compound  symmetry  case  method  result
cubic MoSnO4  P213  -1.5% equibiaxial strain in (001)  PBEsol  calculated Eg^dir 2.888 eV
orthorhombic Ga2STe2  Imm2  at 2 gigapascals  HSE12  calculated Eg^dir 2.807 eV
monoclinic NiPdAg2O4  P2/m  +2% equibiaxial strain in (001)  PBE0  calculated Eg^dir 2.893 eV; strain energy per atom 6.061 meV atom⁻¹; mean in-plane stress σ∥ (positive = tensile) 3.881 GPa
Be2CdZn2Se5  R3m  -  r2SCAN+SOC  calculated Eg^dir 1.832 eV